Simulation summary

rev-vdW-DF2 predicts that a neutral Ir vacancy in TaIrCoAl (R3m) (32-atom cell) (remark: doubtful) has a total spin moment ms of the cell of 0.333 μ_B and a largest local spin magnetic moment μ_spin of 1.169 μ_B.
DFT (PBEsol) predicts that a freestanding sheet of Ge3S2Se4 (remark: doubtful: the result may owe much to the strain of another method's geometry) has a workfunction of 5.6 eV.